Simulation summary

r2SCAN on HSE06 geometries run on wurtzite GaN in P63mc, vacancy of Ga next to interstitial F, charge +1, spin 3/2, about C3v symmetry, nucleus: Ga with 4 N at 1.94 to 1.96 Å, 4.71 Å from the atom with the most spin, mean of 6 alike (remark: a state with opposed spins is lower; the ground state is unsure) finished: ⁶⁹Ga nuclear quadrupole coupling eQV_zz/h = 2.33 MHz, net unpaired spin inside the atomic Voronoi polyhedron = 0.004 electrons